Calculated properties

transition-state theory on optB88-vdW//r2SCAN+rVV10 gives the reaction O-H* + MoCl5 → O-MoCl4* + HCl at a full inhibitor layer of dichlorodimethylsilane (bound by SiMe2Cl2 + H* → SiC2H6Cl* + HCl; 2.8 per nm²), less one molecule per cell, on amorphous SiO₂ with 4.1×10¹⁴ OH/cm² (surface cell area 1.45 nm², p = 10 Pa) (remark: not checked against measurements; one patch of a glass that a learned potential made; the slab has a lower form; with estimated vibrations) a Arrhenius activation energy of the reaction from the adsorbed state (400 °C) of 0.80 eV, a log10 of the rate constant of the reaction from the adsorbed state in s⁻¹ (400 °C) of 5.6, a log10 of the reverse rate constant in s⁻¹ (400 °C) of 6.4, a Arrhenius activation energy of desorption of the gaseous product (400 °C) of 0.22 eV, a log10 of the rate constant of desorption of the gaseous product in s⁻¹ (400 °C) of 12.7 and a log10 of the reaction probability per collision (400 °C) of -5.6. transition-state theory on r2SCAN+rVV10 predicts that the reaction [C5H7O2]* + TiCl4 → Cl* + [C5H7O2]TiCl3 at a full inhibitor layer of acetylacetone (enol) (bound by Hacac + NH2* → C5H7O2* + NH3; 3.4 per nm²) on a-Si₃N₄ with an areal density of 4.3 per nm² for NH₂ and 4.3 per nm² for NH (surface cell area 1.16 nm², p = 10 Pa) (remark: not checked against measurements; a higher saddle may lie on the way; its edge-sharing tetrahedra may be unusually reactive; one patch of a glass that a learned potential made; the slab has a lower form; with estimated vibrations) has a Arrhenius activation energy of the reaction from the adsorbed state (250 °C) of 3.56 eV, a log10 of the prefactor of the reaction from the adsorbed state in s⁻¹ (250 °C) of 13.1, a log10 of the rate constant of the reaction from the adsorbed state in s⁻¹ (250 °C) of -21.2, a log10 of the reverse rate constant in s⁻¹ (250 °C) of -22.8 and a log10 of the reaction probability per collision (250 °C) of -29.0.